At the DFT-r2SCAN level, CoBeB (I4mm) (remark: the magnetic order is undecided) shows a maximum local magnetic moment of 0.22 μB, a saturation magnetic polarisation Js of 0.10 T, an abs(P(EF)) of 54 % and an energetic preference for ferromagnetism over the lowest-lying alternative ordering of 1.2 meV per magnetic atom. According to r2SCAN+rVV10, CsAl2F7 (P6/m) has a formation energy of -3.77 eV per atom. According to r2SCAN+U, NiWO4 (P-42_1m) has a magnetization M of 0.00 μB per atom. According to r2SCAN+rVV10, V3O2F4 (P41212) has a maximum local magnetic moment of 1.81 μB, a saturation magnetic polarisation Js of 0.81 T and an energetic preference for ferromagnetism over the lowest-lying alternative ordering of 77 meV per magnetic atom. According to DFT-HSE06, Cu2Ni2MnF10 (P4_2/mnm) has a maximum local magnetic moment of 4.17 μB, a saturation magnetic polarisation Js of 0.00 T and an energetic preference for ferromagnetism over the lowest-lying alternative ordering of -22 meV per magnetic atom. According to DFT-PBE, CrCo5Ge2 (P4/mmm) has a formation energy of -0.07 eV per atom. At the DFT-r2SCAN level, Ba3Pt5Ga6 (P-62m) shows a V/N of 24.4 Å³ per atom. At the r2SCAN+U level, CaCrMoO4 (Imma) (remark: the magnetic order is undecided) shows a magnetization M of 0.00 μB per atom.